Calculations on a gold atom occupying a cobalt lattice site (site 2 of 2) in NiCo4Si10 in P-1, #2 (1 in every 8 substituted) with r²SCAN+rVV10 yield an average DOS within approximately ±0.4 eV of the Fermi level of 0.219 states/eV per atom.
Calculations on a gold atom occupying a silver lattice site in gamma-CuTi-type AgZr (1 in every 16 substituted) with WC (remark: doubtful: it includes the strain energy of another functional's geometry) yield a ΔE_sub of -0.9 eV.
With DFT (PBEsol), we obtain for a zirconium atom occupying a hafnium lattice site in VHfSi in P4/nmm, #129 (25% Zr substitution) an average DOS within approximately ±0.4 eV of the Fermi level of 0.503 states/eV per atom.
With DFT (PBE), we obtain for the (11-20) surface of NbP in P-6m2 (11.6 Å film) an average nearest-neighbour interatomic distance of 2.510 Å, a distance between the top and bottom atomic planes of the slab of 9.983 Å and a minimum nearest-neighbour distance of 2.453 Å.